Calculated properties

Within PET-MAD-S 1.6 (machine-learned potential), AlCuTi₂ (P2₁/m) (+1.2% [100] uniaxial strain) is found to have a mean atomic volume of 15.2 Å3/atom. GaNiPt₂ (P4/mmm) was studied in r2SCAN, where its longitudinal wave speed c_L in a polycrystal equals 4.714 km s⁻¹, its polycrystalline shear wave velocity equals 2.429 km s⁻¹ and its elastic-constant Debye temperature T_D equals 337.8 K. GaZn₃Y₃La (R3̄m) (ordered, space group R3̄m, 50% unlike pairs) was studied in r2SCAN, where its D(E) averaged from about 0.4 eV below to about 0.4 eV above E_F equals 0.755 states/eV per atom and its energy relative to the R3m ordering with 50% unlike pairs equals -7.506 meV atom⁻¹. Within PBEsol+DMFT, VO (vanadium(II) oxide) (F4̄3m) (remark: not the ground state) is found to have a largest lasting magnetic moment of any d shell in the paramagnetic regime of 2.291 μB and a largest instantaneous d-shell magnetic moment of 2.586 μB. CoCr (Pnma) was studied in LAK, where its D(E) averaged from about 0.2 eV below to about 0.2 eV above E_F equals 1.132 states/eV per atom. Within r2SCAN, FeS (iron monosulfide) (P6₃/mmc) (remark: doubtful: a missing or small moment may come from starting with too little spin, or none) is found to have a D(E) averaged from about 0.2 eV below to about 0.2 eV above E_F of 0.807 states/eV per atom and an avg. Fermi velocity v_F of 2.763 10⁵ m/s. CoMgO₂ (Pmmm) was studied in r2SCAN, where its computed bandgap equals 0.00 eV. Within PBEsol, V₂HfN (P4/nmm) (remark: doubtful: the cell is unstable against strain in DFT) is found to have an isotropic shear modulus μ (Hill approximation) of 72.94 GPa, a VRH-averaged elastic modulus E of 197.7 GPa, an elastic stiffness coefficient c11 of 374.2 GPa, an elastic stiffness coefficient c12 of 194.9 GPa, an elastic stiffness coefficient c13 of 134.1 GPa and an elastic stiffness coefficient c33 of 379.9 GPa. Within PBEsol, Ti₂WGe₂Si₄ (C2/m) is found to have a D(E) averaged from about 0.2 eV below to about 0.2 eV above E_F of 0.433 states/eV per atom. Ga5Bi2AsSb2 (I-4m2) was studied in PET-OMat-S (machine-learned potential), where its lowest optical phonon frequency at Γ (imaginary shown as negative) equals 34.75 cm^-1. Within PET-OMat-S (machine-learned potential), Pt7In (Fm-3m) is found to have a formation energy from the elements of -0.18 eV per atom. CoFe₃Y₂Ge₄ (C222) was studied in PBEsol, where its formation energy from the elements equals -0.59 eV per atom. CuZn₂La₂ (C2/m) was studied in PET-OMat-S (machine-learned potential), where its K_0 equals 50 GPa. Ga₆Sr₄O₁₂S (I4̄3m) was studied in PBEsol, where its static k value equals 13.0. Hg₃Mn₂Hf (P4/mmm) was studied in HSE03, where its computed bandgap equals 0.00 eV. Be₂PN₃ (Cmc2₁) was studied in PBEsol, where its electron effective mass equals 0.56 mₑ.